formula, space group, case, method, remark, result
ordered PbSe0.4Te0.6, "Immm, No. 71", "(100) surface, 6.7 Å thick", WC, "doubtful: the cells may differ in a second way, such as a distortion that only some of them made, so their differences needn't come from the stated change", ionisation energy 4.61 eV
TaPd3, Pmmn, "(100) surface, 4.5 Å film", DFT-r2SCAN, -, WF 5.06 eV
Hf3N2Sc, "P-3m1, No. 164", "neutral nitrogen interstitial, cell size N_atoms = 36", DFT-r2SCAN, -, electronic DOS in a window of about ±0.4 eV centered on the Fermi energy 0.547 states/eV per atom
BiPd8Pt2, "P-1, No. 2", "neutral palladium vacancy (site 3 of 4), vs. pure elements, 33 atoms/cell", DFT-PBEsol, -, defect formation energy 0.91 eV
La3Sn2Zn2, "Immm, No. 71", -, optPBE-vdW, -, calculated electronic band gap 0.00 eV
Ca2LaNbO6, "R3, No. 146", -, DFT-HSE06, -, lattice constant a 5.759 Å; c 14.99 Å
BaVF6, R-3, -, PET-OMat-S+D3(BJ) (machine-learned potential), doubtful: the cell is unstable against strain in DFT, incompressibility 44 GPa
TiFeCoSn, F-43m, -, DFT-PBEsol, -, electronic DOS in a window of about ±0.4 eV centered on the Fermi energy 0.631 states/eV per atom; spin polarisation in the vicinity of the Fermi level 48.32 %; largest local magnetic moment (spin contribution) 0.734 μB
AsIn3NSb, "Imm2, No. 44", "aluminum substituting for indium (site 1 of 3), 1 out of 15", DFT-r2SCAN, -, substitutional energy -0.96 eV
ordered Cd0.5Hg0.5Se0.5Te0.5, "R3m, No. 160", "(11-20) surface, 4.5 Å thick", DFT-r2SCAN, -, ionisation energy 5.58 eV
ordered Ba0.5Sr0.5GaAl, "P4mm, No. 99", "germanium substituting for gallium (site 1 of 2), 1 out of 8", DFT-r2SCAN, doubtful, c 7.972 Å
PtSb2Zr6, "P31m, No. 157", "indium substituting for antimony, 1 out of 12", MS-B86bl, doubtful: it includes the strain energy of another functional's geometry, substitutional energy 1.45 eV
Rb2OsF6, Fm-3m, "neutral F interstitial, 36-atom cell", OFR2, -, electronic DOS in a window of about ±0.4 eV centered on the Fermi energy 0.365 states/eV per atom; spin polarisation in the vicinity of the Fermi level -85.12 %; total magnetization of the cell 7 μB; largest local magnetic moment (spin contribution) 1.686 μB
TaTi2O6, P-31m, "(11-20) surface, 7.4 Å film", DFT-PBEsol, -, electronic DOS in a window of about ±0.2 eV centered on the Fermi energy 0.388 states/eV per atom; spin polarisation in the vicinity of the Fermi level 65.64 %; largest local magnetic moment (spin contribution) 0.587 μB
zinc-blende Si0.5Ge0.5, "F-43m, No. 216", "rhodium substituting for silicon, 1 out of 16", HLE16, -, total magnetization of the cell 1.003 μB; largest local magnetic moment (spin contribution) 0.258 μB
Tl8S2TeSe, P-1, -, DFT-PBEsol, -, shear sound speed (polycrystalline) 1.059 km s⁻¹; ΘD (elastic) 112.3 K
AgIrScZr, "F-43m, No. 216", "neutral silver-on-zirconium antisite defect, vs. pure elements, 32 atoms/cell", mBEEF, -, defect formation energy 0.74 eV
ordered Mg0.5Zn0.5S0.875Se0.125, "Pm, No. 6", "neutral sulfur vacancy (site 7 of 7), vs. pure elements, 32 atoms/cell", MS-PBEl, doubtful: it includes the strain energy of another functional's geometry, defect formation energy 4.02 eV
CeIr2Sn2, P4/nmm, -, SOGGA, doubtful: it includes the strain energy of another functional's geometry, formation enthalpy -0.50 eV atom⁻¹
Ga2S2Te, "Cc, No. 9", "(010) surface, 10.4 Å thick", PET-OMAD-S+D3(BJ) (machine-learned potential), -, γ_surf 0.79 J m-2
GeSc6Te5, "C2/m, No. 12", -, DFT-PBEsol, -, shear sound speed (polycrystalline) 2.556 km s⁻¹; ΘD (elastic) 294.3 K
Ti2Co3Ge, P63/mmc, "(10-10) surface, 12.5 Å film", DFT-PBEsol, -, γ_surf 2.84 J m-2
Cs4O4Ru, "I4/m, No. 87", "(001) surface, 8.8 Å thick", DFT-HSE06, not the ground state, ionisation energy 2.97 eV
CeH2O6P2, "P-3m1, No. 164", "two-dimensional (2D) nanosheet, layer number N = 1", rVV10, -, calculated Eg^dir 1.336 eV